Simulation summary

* rhombohedral Ca3Mg2Cu7 in R-3m: r2SCAN calculated band gap 0.00 eV